Simulation summary

amorphous SiO2 film surface with an areal OH density of 4.1/nm², bis(ethylbenzene)molybdenum adsorbed, 1.45 nm² cell by transition-state theory on ωB97M-V//r2SCAN+rVV10 (remark: not checked against measurements; one patch of a glass that a learned potential made; the slab has a lower form) → Arrhenius activation energy of molecular desorption (250 °C) 1.21 eV, log10 of the rate constant of molecular desorption in s⁻¹ (150 °C) 4.0, log10 of the rate constant of molecular desorption in s⁻¹ (250 °C) 6.8, log10 of the rate constant of molecular desorption in s⁻¹ (350 °C) 8.6, log10 of the rate constant of molecular desorption in s⁻¹ (450 °C) 10.0
the reaction SiHN(C(CH3)(NCH3))(CH3)* → SiN(C(CH3)(NCH3))(CH3)* + H* on Ru/Si-terminated CsCl-type RuSi(110) by RPBE//rev-vdW-DF2 → activation barrier from the adsorbed reactant 2.04 eV